Calculated properties

We ran HSE06-D3(BJ)//r2SCAN+rVV10 with a CCSD(T) cluster correction on the etch step (*O)2SiF2 + SF4(g) → (*O)SiF3 + *OSF3 (SF4 breaking the Si-O back bond; once the site has reacted with 1 HF) on OH-functionalized amorphous SiO2 at 4.1 OH/nm² (fourfold-coordinated Si, initially 1.57/1.58 Å from its F neighbors and 1.59/1.61 Å from its O neighbors, 1.61 Å bond dissociates, 1.45 nm² simulation cell) (remark: r2SCAN+rVV10 missed its lab check on barriers; a higher saddle may lie on the way; a lower path may exist; one patch of a glass that a learned potential made; one site of one small amorphous model; the surface is metastable, as it has a lower form) and found that its activation barrier (from the adsorbed state) is 0.82 eV, its transition-state energy (relative to the separated reactants) is 0.26 eV and its reverse barrier is 0.57 eV.

When adsorbed HCHO → adsorbed CH2 + adsorbed O on Ru(0001) bearing 1.9 adsorbed chd per nm² (1.59 nm² cell, chd: 1,3-cyclohexadiene) is calculated with r2SCAN+rVV10//rev-vdW-DF2 (remark: the same calculation in rev-vdW-DF2 missed its lab check on clean surfaces' barriers; any barrier to entering the layer is left out), the energy of the transition state relative to the gas-phase reactant is -0.63 eV.

We ran r2SCAN on Ir substituting for Al (Ir_Al) in ordered Sc0.125Al0.875N [Cm, No. 8] (ordered compound, not a random alloy, Wyckoff site 2a, 4 × N at d_avg = 1.91 Å) and found that its distance from the Ir atom to its nearest neighbour, N (charge +3) is 1.89 Å, its displacement of the Ir atom from the lattice site (charge +3) is 0.29 Å, its distance from the Ir atom to its nearest neighbour, N (charge +2) is 1.90 Å, its displacement of the Ir atom from the lattice site (charge +2) is 0.35 Å, its distance from the Ir atom to its nearest neighbour, N (charge +1) is 1.99 Å and its displacement of the Ir atom from the lattice site (charge +1) is 0.36 Å.

We ran rev-vdW-DF2 on an ordered monolayer of the amine C6H7N (R-NH2 → RNH2*, R = phenyl) on bare θ-TaN(0001), ending in Ta (4.48 molecules per nm², 2 per cell) (remark: this kind of calculation missed its lab check; such changes were mostly too negative; a ring has leant over, and binds through its carbons) and found that its change in work function on coating is -2.34 eV.

When SiH2Cl2* → SiH2Cl* + Cl* on Si-terminated CoSi2(111) with 3.4 EtCp nm⁻² preadsorbed (surface cell area 1.49 nm²) is calculated with r2SCAN+rVV10//rev-vdW-DF2 (remark: the same calculation in rev-vdW-DF2 missed its lab check on clean surfaces' barriers; the layer has a lower arrangement that the search missed; only an estimate, as no saddle converged), the activation barrier from the adsorbed reactant is 2.00 eV and the energy of the transition state relative to the gas-phase reactant is 1.59 eV.

We ran HSE06 ΔSCF on r2SCAN geometries on the C–Y complex (C_O–Y_Hf) in ordered Hf0.5Zr0.5O2 [Pc, No. 7] (polar orthorhombic phase, Hf and Zr in alternate (001) planes, charge -1, on the O site with 2 Hf at 2.12 to 2.24 Å and 2 Zr at 2.15 to 2.26 Å, atom: Y with 7 O at 2.22 to 2.98 Å and 1 C at 2.45 Å, part of the defect) (remark: such values missed their lab check, which had only other elements) and found that its core-level Y 3d binding-energy shift (relative to Y on Hf's site at charge -1) is 0.15 eV.

When the F-43m InAs host with gallium incorporated at 1.56% of the indium lattice positions (2.8×10²⁰ cm⁻³) (non-SOC calculation, ordered array of charge-neutral dopants, undoped r2SCAN+rVV10 cell parameters) is calculated with LAK on r2SCAN geometries (remark: not checked against measurements), the band velocity relative to the undoped band's (corrected for the array's band folding, conduction band, at the level that one electron per dopant would reach) is 1, the spectral weight kept by the unfolded band (conduction band, at the level that one electron per dopant would reach) is 99 %, the share of the band on Ga (conduction band, at the level that one electron per dopant would reach) is 1.9 % and the share of the band on the replaced atom before doping (conduction band, at the level that one electron per dopant would reach) is 0.9 %.

When an In atom (neighbours O at 2.05, 2.07, 2.14, 2.16 and 2.20 Å; nearest metal Zn at 3.04 Å; 5.11 Å from the defect) at an O vacancy with one H 2.5 Å away (charge 0; as H on metal; the missing O was bonded to 1 Ga and 2 Zn; the metals nearest to the vacant site are Ga at 1.7 Å, Zn at 1.8 Å, Zn at 2.2 Å, Ga at 3.5 Å and Zn at 3.6 Å) in underdense amorphous InGaZnO4 of density 5.24 g/cm³ is calculated with LAK on r2SCAN geometries (remark: a learned potential made the glass; this form is never the stable one in HSE06), the net s spin on the atom (in its PAW sphere) is 0.002 electrons, the net p spin on the atom (in its PAW sphere) is 0.002 electrons and the net d spin on the atom (in its PAW sphere) is 0.001 electrons.

When an O atom (bonded to 2 In and 1 Ga at 1.77 to 2.11 Å) in amorphous In-Ga oxide (In:Ga = 2:1) (defect-free, quenched sample 4) is calculated with r2SCAN with semicore states (remark: such values missed their lab check; a learned potential made the glass; the sign means little, as η is near 1), the quadrupole coupling C_Q of ¹⁷O is 5.03 MHz.

We ran r2SCAN ΔSCF on r2SCAN+rVV10 geometries on an N atom (in NH4, which has no bond to the surface; bonded to 4 H; donating 3 H bonds to O) of reacted NH3 (turned into NH4 (with H from the slab, with no bond to the surface)) on AlN(0001) surface with 3/4 of the topmost Al atoms terminated by OH and the remaining 1/4 by H2O (adsorption density 1.00 nm⁻²) (remark: its lab check passed, but had no case like this; the slab has an unscreened polarization field; the surface is metastable, as it has a lower form; other products may be lower) and found that its final-state (screening) part of the N 1s shift (relative to the substrate's own line) is 1.94 eV.

We ran r2SCAN+rVV10//rev-vdW-DF2 on the surface reaction Al(CH3)3F_ads → Al(CH3)3_ads + F_ads on RuAl(110), Al/Ru termination (remark: the same calculation in rev-vdW-DF2 missed its lab check; a bond is so stretched that an adsorbate may be little more than its pieces; only an estimate, as no saddle converged; the slab's lower magnetic state isn't used) and found that its activation barrier from the adsorbed reactant is 0.25 eV.

When Ta-site In in amorphous Ta50N32O18 (averaged over the different sites) is calculated with r2SCAN (remark: not checked against measurements; a learned potential made the glass), the substitution energy (against bulk In and bulk Ta) is 2.39 eV.

When Cl_O in amorphous In-Ga-Zn-O (In:Ga:Zn = 1:4:1) (site: O, original first shell: 3 Ga at 1.85/1.90/2.13 Å + 1 Zn at 2.20 Å) is calculated with HSE06 (relaxed in HSE06) (remark: a learned potential made the glass; not checked against measurements; one site in one model), the Fermi level, counted upwards from the conduction band minimum, at which the ion takes two electrons and parts into a neutral O vacancy and a distant ion (charge +1) is 0.01 eV.

When Ni substituting for Sn (Ni_Sn) in rutile tin dioxide (charge -2, spin 1, about D2h symmetry, nucleus: O with 3 Sn at 2.04 to 2.09 Å, 4.69 Å from the atom with the most spin, mean of 2 alike) is calculated with HSE06, the principal ¹⁷O hyperfine value (smallest in size) is -3.09 MHz, the principal ¹⁷O hyperfine value (middle in size) is -3.11 MHz, the principal ¹⁷O hyperfine value (largest in size) is -4.16 MHz and the core-polarization part of the isotropic ¹⁷O hyperfine coupling is 0.13 MHz.

When Mg on Sb's site in orthorhombic Sb2Se3 [Pnma] (on the 4c site with 6 Se neighbours at a mean 2.95 Å) is calculated with HSE06, the distance from the Mg atom to its nearest neighbour, Se (charge +1) is 2.58 Å, the displacement of the Mg atom from the lattice site (charge +1) is 0.74 Å, the distance from the Mg atom to its nearest neighbour, Se (charge -1) is 2.63 Å and the displacement of the Mg atom from the lattice site (charge -1) is 0.25 Å.

When the reaction AlH(dmap)* → AlH* + dmap* on Al/Cu-terminated θ-CuAl2(101) (dmap: 1-dimethylamino-2-propoxide) is calculated with optB88-vdW//rev-vdW-DF2 (remark: the same calculation in rev-vdW-DF2 missed its lab check; the surface itself rearranges; DFT didn't follow the whole path), the activation barrier from the adsorbed reactant is 1.10 eV.

We ran LAK on r2SCAN geometries on I-doped SnO2 (P42/mnm, 2.08% of O sites substituted, 1.1×10²¹ cm⁻³) (supercell with periodic neutral dopants, lattice constants from r2SCAN for the undoped host, m site, no spin-orbit) (remark: the same calculation in HSE06 missed its lab check; another form is close in energy, and other methods may prefer it) and found that its optical effective mass of the electrons is 0.410 m_e and its unscreened plasma energy is 1.97 eV.

We ran HSE06 on the La–Zr complex (La_Hf–Zr_Hf) in monoclinic hafnium oxide [P21/c, No. 14] (charge +1, spin 1, about C1 symmetry, nucleus: O with 1 O at 2.10 Å and 4 Hf at 2.20 to 2.45 Å, 4.9 Å from the atom with the most spin) and found that its principal ¹⁷O hyperfine value (smallest in size) is -1.01 MHz, its principal ¹⁷O hyperfine value (middle in size) is -1.47 MHz, its principal ¹⁷O hyperfine value (largest in size) is -110 MHz and its core-polarization part of the isotropic ¹⁷O hyperfine coupling is 31.0 MHz.

We ran harmonic transition-state theory on r2SCAN+rVV10//rev-vdW-DF2 on the dissociation of adsorbed MoCl5 into adsorbed MoCl4 and Cl on Al-precovered Mo(321) (5.4 Al atoms per nm²) (surface cell area 1.11 nm²) (remark: the same calculation in rev-vdW-DF2 missed its lab check on clean surfaces' barriers; it may split as it lands; may be too fast, as any rise to the separated fragments isn't counted) and found that its log10 of the forward rate constant in s⁻¹ (200 °C) is 13.0, its log10 of the forward rate constant in s⁻¹ (300 °C) is 13.1 and its log10 of the forward rate constant in s⁻¹ (400 °C) is 13.0.

When interstitial Ti at the perfect screw dislocation in Si [Fd-3m] (Burgers vector 1/2⟨110⟩, line along ⟨110⟩, core structure: glide set, reconstructed with a double period, one defect per 15.4 Å of line) is calculated with HSE06 on r2SCAN geometries (remark: the same calculation in r2SCAN missed its lab check), the binding energy to the dislocation (positive if they attract, charge +1) is 0.43 eV and the binding energy to the dislocation (positive if they attract, charge 0) is 0.91 eV.

When an ordered monolayer of the thiol C12H23F3S (R-SH → RS* + ½ H2, R = 12,12,12-trifluorododecyl) on clean tantalum (110) surface (4.35 molecules/nm², 1 per cell) is calculated with rev-vdW-DF2 (remark: not checked against measurements), the reaction energy per molecule (from the uncoated surface and the gas, negative if favourable) is -3.76 eV, the reaction energy per area (from the uncoated surface and the gas, negative if favourable) is -16.3 eV/nm² and the work function of the uncoated surface is 4.98 eV.

We ran rev-vdW-DF2 on the reaction Rh(MeCp)(chd)* → Rh(MeCp)* + chd* on Rh(211) precovered with 1.7 (MeCp) per nm² (1.78 nm² cell, chd: 1,3-cyclohexadiene) (remark: this method missed its lab check on clean surfaces' barriers; the layer has a lower arrangement that the search missed; DFT didn't follow the whole path; the clean surface's value is doubtful; it binds differently on the clean surface) and found that its energy of the transition state less that on the clean surface, both relative to the gas is 2.00 eV.

We ran ωB97M-V//ωB97X-D3(BJ) on the gas-phase dissociation PdF(acac) → Pd(acac) + F (acac: acetylacetonato) (remark: not checked against measurements) and found that its bond dissociation energy at 0 K is 3.42 eV.

We ran HSE06 on Au substituting for Ga (Au_Ga) in monoclinic gallium oxide (charge -1, spin 1/2, on the Ga site with 6 O at a mean 2.00 Å, about C1 symmetry, nucleus: Ga with 6 O at 1.94 to 2.10 Å, 3.16 Å from the atom with the most spin) and found that its quadrupole coupling eQVzz/h of ⁶⁹Ga is 14.0 MHz, its field-gradient asymmetry η is 0.31, its net spin on the atom (in its Voronoi cell) is -0.001 electrons, its net s spin on the atom (in its PAW sphere) is -0.001 electrons and its net p spin on the atom (in its PAW sphere) is -0.001 electrons.

When ZrO2 [P21/c] (baddeleyite structure, axes a < b < c, β = 99°, in shear on (110) along [00-1], other stresses relaxed) is calculated with HSE06 on r2SCAN geometries (remark: the same calculation in r2SCAN missed its lab check), the ideal shear strength (estimated at r2SCAN's peak strain) is 6.79 GPa.

We ran PBE0-D3(BJ)/SMD//B3LYP-D4 on Si–Si bond cleavage in the silicon cluster model SiH3-SiH3 by OH⁻ in aqueous solution (microsolvated with 1 extra H2O, 1 mol·L⁻¹ etchant, associative (via adduct)) (remark: this method missed its lab check; with so few waters the separated reactants lie too high, so the etchant seems too reactive) and found that its Gibbs energy of the reactant complex relative to the separated reactants (25 °C) is 27.2 kJ/mol, its Gibbs energy of the first transition state relative to the separated reactants (Si-O forms, 25 °C) is 37.8 kJ/mol, its Gibbs energy of the first intermediate relative to the separated reactants (adduct, 25 °C) is 11.3 kJ/mol, its Gibbs energy of the second transition state relative to the separated reactants (Si-Si breaks, 25 °C) is 21.9 kJ/mol, its Gibbs energy of the second intermediate relative to the separated reactants (with the bond broken and a new group on the center, 25 °C) is -1.4 kJ/mol and its Gibbs energy of the third transition state relative to the separated reactants (H transfer, 25 °C) is -1.6 kJ/mol.

When Tb-doped m-Hf0.5Zr0.5O2 (P21/c), 12.5 cat% Tb, with 3.12% compensating O vacancies (unstressed, disorder represented by a single Hf14Zr14Tb4O62 quasirandom cell) is calculated with LDA (remark: not checked against measurements), the energy relative to the polar Pca21 phase is -13.5 meV per formula unit.

We ran HSE06 on interstitial C near the interface of SiO2 on 4H-SiC(1-100) (0.6 Å into the amorphous SiO2 from interface 2, bonded to 1 C + 1 O at charge +2, bonded to 1 C + 2 Si at charge -2) (remark: one site in one model) and found that its net spin moment (charge state +1) is 1 μB, its length of the C atom's shortest bond, to O (charge state +1) is 1.233 Å, its intrinsic atomic orbital (IAO) charge of the C atom (charge state +1) is 0.36 e and its largest Hirshfeld spin of one atom, on C (charge state +1) is 0.54 μB.

When WOCl4(ads) → WOCl3(ads) + Cl(ads) on WSi2(112) (tetragonal, Si termination, W precoverage 18.5 nm⁻²) (surface cell area 1.24 nm²) is calculated with optB88-vdW//rev-vdW-DF2 (remark: the same calculation in rev-vdW-DF2 missed its lab check on clean surfaces' barriers; the layer is metastable; the clean surface was searched harder than the layer; the clean surface's value is doubtful; further bonds break past the saddle), the energy of the transition state less that on the clean surface, both relative to the gas is -5.12 eV.

We ran r2SCAN on the Cl–H complex (Cl_Te–H_i) in zincblende cadmium telluride (charge 0, Cs symmetry, atom: the defect's H, with 2 Cd as neighbours) and found that its bond angle Cd-H-Cd is 174 degrees.

When V_Ge near the fully strained Si0.5Ge0.5/Si(001) heterointerface (7.7 Å into Si0.5Ge0.5 from interface no. 1, site having 3 Ge and 1 Si atoms as bonding partners) is calculated with TASK (remark: one site in one model; a nearby site is lower; a lower state of another sort isn't counted; the same calculation in HSE06 missed its lab check), the transition level above valence band of Si0.5Ge0.5 (0/-1) is 0.19 eV.

We ran r2SCAN+rVV10 on PH3 adsorbed on bare tetragonal SrTiO3(001) with TiO2 termination (non-dissociative adsorption, θ = 0.83 nm⁻²) (remark: not checked against measurements; the real surface's reconstruction is left out) and found that its adsorption energy (negative if bound) is -0.68 eV.